DFT results

r2SCAN+rVV10 run on 180° polarization domain wall on (11-20) in wurtzite-structure MgSe, armchair-type inversion domain boundary, (0001) biaxial strain +3% (remark: this method missed its lab check) finished: expansion perpendicular to the domain wall = 8 pm
RPA+rSE@PBEsol//r2SCAN+rVV10 run on HCl adsorption on clean Ia-3 Y2O3(111), adsorbed without dissociation, 0.52/nm² (remark: not checked against measurements; at best metastable, as a reacted form is lower in r2SCAN+rVV10) finished: adsorption energy (negative if bound) = -0.44 eV
PBE0-D3(BJ)//ωB97X-D3(BJ) run on gas-phase dissociative electron attachment e⁻ + HfF4(OMe2) → HfF3(OMe2) + F⁻ (remark: not checked against measurements) finished: thermodynamic threshold energy at 0 K = 3.63 eV
HSE06 run on disilicon dinitride oxide [Cmc2_1], Cr_Si center, global-minimum configuration found for each charge state (remark: not checked against measurements) finished: acceptor ionization energy (0/-) = 3.29 eV, pressure coefficient of ε(0/-1) − EV = 33 meV/GPa, pressure derivative of the (0/-1) level depth below the conduction-band minimum = 24 meV/GPa
r2SCAN+rVV10//rev-vdW-DF2 run on CH3OH* → CH2OH* + H* on Ir(111) precovered with 13.6 F/nm², in-plane cell area 1.03 nm² (remark: not checked against measurements) finished: ΔrE for separately adsorbed species = -0.06 eV
rev-vdW-DF2 run on CH3C(CH2)CH2 adspecies on the Al termination of RuAl(100) finished: total net Bader charge summed over the adsorbate atoms = -0.87 e, ΔΦ upon adsorption (1 adsorbate per 1.07 nm²) = -0.17 eV, top harmonic vibrational frequency of the adsorbed species = 3070 cm⁻¹
HSE06-D3(BJ)//r2SCAN+rVV10 run on SnF4(001) surface, reaction Sn(SCH3)2* + F* + CH3SH(g) → Sn(SCH3)3* + HF(g) at a top Sn atom (originally bonded to 6 F), surface area of 1.65 nm² per cell (remark: not checked against measurements; a state may be metastable) finished: reaction energy of the ligand's uptake = 0.07 eV
RPBE on r2SCAN geometries run on (111) planar fault of intrinsic type in a random face-centered cubic Ag0.917Al0.083 alloy, segregation not included (remark: the same calculation in r2SCAN missed its lab check) finished: fault energy = 5.3 mJ/m²